Relaxed structures from a DFT study of an NbOI2-type monolayer of NbOI2; at +4% biaxial strain

They can include metastable forms, forms that only their symmetry keeps from distorting, and reference structures, such as a clean host or a free molecule. Many lattices were held, and may come from another functional.

A free-standing sheet (4 I, 2 Nb and 2 O atoms), relaxed in r2SCAN+rVV10:
8
Lattice="4.0496 0 0 0 7.8116 0 0 0 19" pbc="T T F"
I 0.052 0 7.248
I 0.052 3.906 7.668
Nb 0.052 1.626 9.5
O 2.076 1.642 9.5
Nb 0.052 6.186 9.5
O 2.076 6.169 9.5
I 0.052 3.906 11.332
I 0.052 0 11.752

A free-standing sheet (4 I, 2 Nb and 2 O atoms), relaxed in r2SCAN+rVV10:
8
Lattice="4.0496 0 0 0 7.8116 0 0 0 19" pbc="T T F"
I 4.047 0 7.286
I 4.028 3.906 7.706
Nb 0.237 1.626 9.533
O 2.019 1.647 9.533
Nb 0.237 6.185 9.533
O 2.019 6.164 9.533
I 4.027 3.906 11.36
I 4.046 0 11.78

A free-standing sheet (4 I, 2 Nb and 2 O atoms), relaxed in r2SCAN+rVV10:
8
Lattice="4.0496 0 0 0 7.8116 0 0 0 19" pbc="T T F"
I 0.052 0 7.245
I 0.052 3.906 7.677
O 2.111 1.622 9.5
Nb 3.896 1.621 9.5
Nb 0.256 6.19 9.5
O 2.042 6.19 9.5
I 0.052 3.906 11.323
I 0.052 0 11.755

A free-standing sheet (4 I, 2 Nb and 2 O atoms), relaxed in r2SCAN+rVV10 while held at one point of the path of reversal:
8
Lattice="4.0496 0 0 0 7.8116 0 0 0 19" pbc="T T F"
I 0.052 0 7.278
I 0.051 3.906 7.71
O 2.111 1.622 9.533
Nb 3.896 1.622 9.533
Nb 0.256 6.19 9.533
O 2.042 6.189 9.533
I 0.052 3.905 11.355
I 0.051 0 11.787

A free-standing sheet (4 I, 2 Nb and 2 O atoms), relaxed in r2SCAN:
8
Lattice="4.0721 0 0 0 7.852 0 0 0 19" pbc="T T F"
I 0.052 0 7.253
I 0.052 3.926 7.669
Nb 0.052 1.636 9.5
O 2.088 1.652 9.5
Nb 0.052 6.216 9.5
O 2.088 6.2 9.5
I 0.052 3.926 11.331
I 0.052 0 11.747

A free-standing sheet (4 I, 2 Nb and 2 O atoms), relaxed in r2SCAN:
8
Lattice="4.0721 0 0 0 7.852 0 0 0 19" pbc="T T F"
I 4.069 0 7.289
I 4.051 3.926 7.706
Nb 0.246 1.636 9.533
O 2.022 1.658 9.533
Nb 0.246 6.216 9.533
O 2.022 6.194 9.533
I 4.051 3.926 11.359
I 4.069 0 11.776

A free-standing sheet (4 I, 2 Nb and 2 O atoms), relaxed in r2SCAN:
8
Lattice="4.0721 0 0 0 7.852 0 0 0 19" pbc="T T F"
I 0.052 0 7.249
I 0.052 3.926 7.678
O 2.133 1.631 9.5
Nb 3.911 1.632 9.5
Nb 0.265 6.22 9.5
O 2.043 6.221 9.5
I 0.052 3.926 11.322
I 0.052 0 11.751

A free-standing sheet (4 I, 2 Nb and 2 O atoms), relaxed in r2SCAN while held at one point of the path of reversal:
8
Lattice="4.0721 0 0 0 7.852 0 0 0 19" pbc="T T F"
I 0.052 0 7.282
I 0.052 3.926 7.71
O 2.133 1.631 9.533
Nb 3.911 1.632 9.533
Nb 0.265 6.22 9.533
O 2.043 6.221 9.533
I 0.052 3.926 11.355
I 0.051 0 11.784

A free-standing sheet (4 I, 2 Nb and 2 O atoms), relaxed in PBEsol:
8
Lattice="4.0142 0 0 0 7.7651 0 0 0 19" pbc="T T F"
I 0.051 0 7.269
I 0.051 3.883 7.693
Nb 0.051 1.622 9.5
O 2.058 1.64 9.5
Nb 0.051 6.143 9.5
O 2.058 6.125 9.5
I 0.051 3.883 11.307
I 0.051 0 11.731

A free-standing sheet (4 I, 2 Nb and 2 O atoms), relaxed in PBEsol:
8
Lattice="4.0142 0 0 0 7.7651 0 0 0 19" pbc="T T F"
I 0.001 0 7.307
I 3.994 3.883 7.732
Nb 0.217 1.623 9.533
O 2.014 1.646 9.533
Nb 0.217 6.142 9.533
O 2.014 6.119 9.533
I 3.994 3.883 11.334
I 0 0 11.758

A free-standing sheet (4 I, 2 Nb and 2 O atoms), relaxed in PBEsol:
8
Lattice="4.0142 0 0 0 7.7651 0 0 0 19" pbc="T T F"
I 0.051 0 7.268
I 0.051 3.883 7.703
O 2.077 1.622 9.5
Nb 3.877 1.618 9.5
Nb 0.24 6.147 9.5
O 2.04 6.143 9.5
I 0.051 3.883 11.297
I 0.051 0 11.732

A free-standing sheet (4 I, 2 Nb and 2 O atoms), relaxed in PBEsol while held at one point of the path of reversal:
8
Lattice="4.0142 0 0 0 7.7651 0 0 0 19" pbc="T T F"
I 0.051 0 7.3
I 0.051 3.883 7.736
O 2.076 1.623 9.533
Nb 3.877 1.619 9.533
Nb 0.24 6.146 9.533
O 2.04 6.142 9.533
I 0.051 3.882 11.33
I 0.051 0 11.765

A free-standing sheet (4 I, 2 Nb and 2 O atoms), relaxed in LDA:
8
Lattice="3.9871 0 0 0 7.6983 0 0 0 19" pbc="T T F"
I 0.051 0 7.279
I 0.051 3.849 7.704
Nb 0.051 1.608 9.5
O 2.044 1.627 9.5
Nb 0.051 6.09 9.5
O 2.044 6.072 9.5
I 0.051 3.849 11.296
I 0.051 0 11.721

A free-standing sheet (4 I, 2 Nb and 2 O atoms), relaxed in LDA:
8
Lattice="3.9871 0 0 0 7.6983 0 0 0 19" pbc="T T F"
I 0.001 0 7.318
I 3.968 3.849 7.742
Nb 0.204 1.61 9.533
O 2.011 1.631 9.533
Nb 0.204 6.089 9.533
O 2.011 6.068 9.533
I 3.968 3.85 11.323
I 0.001 0 11.748

A free-standing sheet (4 I, 2 Nb and 2 O atoms), relaxed in LDA:
8
Lattice="3.9871 0 0 0 7.6983 0 0 0 19" pbc="T T F"
I 0.051 0 7.279
I 0.051 3.849 7.713
O 2.049 1.611 9.5
Nb 3.861 1.605 9.5
Nb 0.228 6.093 9.5
O 2.039 6.088 9.5
I 0.051 3.849 11.287
I 0.051 0 11.721

A free-standing sheet (4 I, 2 Nb and 2 O atoms), relaxed in LDA while held at one point of the path of reversal:
8
Lattice="3.9871 0 0 0 7.6983 0 0 0 19" pbc="T T F"
I 0.051 0 7.312
I 0.051 3.849 7.746
O 2.049 1.611 9.533
Nb 3.861 1.605 9.533
Nb 0.228 6.093 9.533
O 2.039 6.088 9.533
I 0.051 3.849 11.32
I 0.051 0 11.754
